* substitutional N on the O site in amorphous In-Zn-O (In:Zn = 2:1), at an O site with original In–O bond lengths of 2.04, 2.05 and 2.11 Å: HISS (remark: a learned potential made the glass; not checked against measurements, and a related check on crystals missed; a single hole may be bound too weakly; one site in one model; includes a lasting rearrangement of the glass) transition level below conduction band (+1/0) 1.57 eV, transition level above valence band (+1/0) 1.21 eV
* SiCl3N(CH3)2 adsorbate on the Ni/Si-terminated NiSi(111) facet: detailed balance with unit sticking on rev-vdW-DF2 (remark: this method missed its lab check on binding energies) log10 of the desorption rate constant in s⁻¹ (200 °C) 11.6, log10 of the desorption rate constant in s⁻¹ (300 °C) 12.7, log10 of the desorption rate constant in s⁻¹ (400 °C) 13.5
* the reaction Al(CH3)2Cl* → Al(CH3)2* + Cl* on Al/Co-terminated CoAl(110): harmonic transition-state theory on r2SCAN+rVV10//rev-vdW-DF2 (remark: the same calculation in rev-vdW-DF2 missed its lab check on barriers; it probably has a faster way to split; no saddle was found on the path; the slab's lower magnetic state isn't used) log10 of the backward rate constant in s⁻¹ (300 °C, per site at unit coverages) 10.3, log10 of the reaction probability per collision from the gas (300 °C) 0.0
* Si-doped Σ11 (113)[1-10] symmetric tilt grain boundary in bcc Mo, 0.99 nm² per solute atom: RPBE (remark: the same calculation in r2SCAN missed its lab check) segregation energy from a substitutional site in bulk Mo (negative if bound) (most stable site) -1.26 eV
* interstitial hydrogen in amorphous indium gallium oxide (In:Ga = 1:5), averaged over sites, Fermi level at EC, chemical potential from ½H2: HISS (remark: a learned potential made the glass; not checked against measurements; some of its traps are shallow in r2SCAN, and may ionise in a larger cell) formation energy (charge -1) 0.24 eV
* reaction Si(CH3)2(N(C(CH3)(NCH3))(CH3))* → Si(CH3)(N(C(CH3)(NCH3))(CH3))* + CH3* on Ir(111): optB88-vdW//rev-vdW-DF2 (remark: the same calculation in rev-vdW-DF2 missed its lab check; only an estimate, as no saddle converged) activation barrier from the adsorbed reactant 0.56 eV
* amorphous SiO2 with 4.1 OH/nm², reaction [C4H9O3P]H* + Ru(EtCp)(dmpd) → [C4H9O3P]Ru(EtCp)* + Hdmpd (Ru(EtCp)(dmpd) = (2,4-dimethylpentadienyl)(ethylcyclopentadienyl)ruthenium) at a full inhibitor layer of butylphosphonic acid (bound by BuPO3H2 + OH* → PC4H10O3* + H2O; 3.4 per nm²), less one molecule per cell,, in-plane cell area 1.45 nm², pressure of the gas 10 Pa: transition-state theory on rev-vdW-DF2//r2SCAN+rVV10 (remark: not checked against measurements; from a constrained structure, not a true saddle; one patch of a glass that a learned potential made; the slab has a lower form; with estimated vibrations) log10 of the net rate per site in s⁻¹, ignoring competing reactions (150 °C) -4.0, log10 of the net rate per site in s⁻¹, ignoring competing reactions (250 °C) -3.1, log10 of the net rate per site in s⁻¹, ignoring competing reactions (350 °C) -2.8
* a free-standing (001) film of 6 cation layers cut from θ (C2/m) Al2O3, indexed on a 11.8 × 2.9 × 5.6 Å cell, bare: r2SCAN+rVV10 (remark: not checked against measurements; it may have no barrier to the lower form; only metastable) effective coordination number in cation layer 1 (counted from the surface, mean of both faces) 3.9, effective coordination number in cation layer 2 (counted from the surface, mean of both faces) 4.4, effective coordination number in cation layer 3 (counted from the surface, mean of both faces) 4.9
* pair of neutral He and Te atoms in vacuum, lowest state found, E(AB) − E(A) − E(B): scalar-relativistic ωB97M-V (remark: not checked against measurements) interaction energy (0.35 Å apart) 624.6 eV, interaction energy (0.4 Å apart) 445.1 eV, interaction energy (0.45 Å apart) 327.5 eV, interaction energy (0.5 Å apart) 247.8 eV, interaction energy (0.6 Å apart) 149.9 eV, interaction energy (0.7 Å apart) 93.08 eV
* zircon-type HfSiO4, P substitutional on Si (P_Si), total spin moment of 0 μB in the -1 charge state and 1 μB in the -2 charge state: DD-r2SCAN (remark: it has rearranged away from the named sites; one charge is never the lowest (negative U); such values missed their lab check) vertical photoionization energy (electron release from charge -2) 3.20 eV, vertical emission energy if radiative (hole capture at charge -2) 5.39 eV
* amorphous InGaZnO4 of low density (5.24 g/cm³), 24 Zn atoms, defect-free, quenched sample 6: HSE06 on r2SCAN geometries (remark: such values missed their lab check; a learned potential made the glass) mean size of the quadrupole coupling C_Q of ⁶⁷Zn (over all) 28.3 MHz, mean size of the quadrupole coupling C_Q of ⁶⁷Zn (over the 3 bonded to 3 O) 51.5 MHz, mean size of the quadrupole coupling C_Q of ⁶⁷Zn (over the 18 bonded to 4 O) 25.9 MHz, mean size of the quadrupole coupling C_Q of ⁶⁷Zn (over the 3 bonded to 5 O) 18.8 MHz
* wurtzite Al0.67Sc0.33N with Y on 16.7% of the cation sites, (0001) film at +1% biaxial strain, one quasi-random Al24Sc16Y8N48 cell: r2SCAN+rVV10 density 3.772 g/cm³, effective polar phonon frequency (perpendicular to c) 547 cm-1, effective polar phonon frequency (along c) 398 cm-1